{"formula": "α-cristobalite SiO2(101) with 4.9 single silanols per nm²", "case": "band of the Si-O stretch of OH bonded to Si (mixed with the bend of OH bonded to Si; motion of the slab's own bonds; 7 modes per cell) at the reacting site before the step O-SiMe3* + BCl3 → O-BCl2* + SiMe3Cl (earlier: SiMe3(NMe2) binds at O-H and loses NMe2 as HNMe2), 1.6 nm² cell", "xc": "rev-vdW-DF2", "remark": "such values missed their lab check in r2SCAN+rVV10", "mean harmonic wavenumber weighted by IR intensity [cm-1]": 896}